Calculated properties

With r2SCAN meta-GGA, we obtain for the (01-11) surface of CuScS2 [P3m1] (remark: may be polar) a surface energy σ of 0.55 J m⁻². Calculations on the (2-1-11) surface plane of Be15Al4O21 [P31m, no. 157] with r2SCAN meta-GGA (remark: may be polar) yield a surface energy σ of 1.79 J m⁻². With r2SCAN+U, we obtain for the (10-2) surface plane of Ba4FeNbO8 [P2_1/c, no. 14] a surface energy σ of 0.75 J m⁻². With r2SCAN+rVV10, we obtain for the (001) surface plane of VSI [P2_1/m, no. 11] a surface energy σ of 0.13 J m⁻². With r2SCAN+U, we obtain for the (2-1-16) surface plane of CrWO3 [R-3, no. 148] a surface energy σ of 1.80 J m⁻². Calculations on the (001) surface of ThOTe [P4/nmm] with r2SCAN+rVV10 yield a surface energy σ of 0.28 J m⁻². Calculations on the (101) surface plane of BiSbCl8 [Pnma, no. 62] with r2SCAN+rVV10 yield a surface energy σ of 0.09 J m⁻². Calculations on the (10-13) surface plane of Sr2AuCdSnBi [P3m1, no. 156] with r2SCAN+rVV10 yield a surface energy σ of 0.80 J m⁻².